Calculated properties

crystal & case & functional & remark & XPS binding-energy shift of In 3d from the same atom's defect-free value [eV] \\
\hline
amorphous SiO$_2$ on an amorphous InGaZnO$_4$ substrate (structural model 2) & In atom (bonded to 6 O at 2.05 to 2.33 Å; 4.0 Å from the defect's centre; 1.7 Å into the amorphous InGaZnO4 from the interface) at N on O's site with added H (charge +5; spin moment 1 μB; 0.9 Å into the amorphous InGaZnO4 from the interface) in a stack & HSE06 ΔSCF & atoms' shifts narrowly missed their lab check; one small model of the interface; the mean of any spin-split line; includes a wider rearrangement of the stack; an unsure alignment; atoms move off their sites & 1.25 \\